Al1 N1, substitutional iron on the aluminum site, charge +1, spin 2, about C3v symmetry, nucleus: Al with 4 N at 1.89 to 1.90 Å, 4.36 Å from the atom with the most spin, mean of 3 alike / PBEsol on HSE06 geometries / quadrupole coupling eQVzz/h of ²⁷Al 1.91 MHz / net spin on the atom (in its Voronoi cell) 0.000 electrons
alpha-Al2O3 (space group R-3c), F on O's site next to Mg on Al's site, charge +1, spin 1/2, about C1 symmetry, nucleus: Al with 6 O at 1.83 to 1.98 Å, 1.88 Å from the atom with the most spin / r2SCAN on HSE06 geometries (remark: HSE06, which gave the structure, may spread the hole too far) / quadrupole coupling eQVzz/h of ²⁷Al -2.02 MHz / net spin on the atom (in its Voronoi cell) -0.007 electrons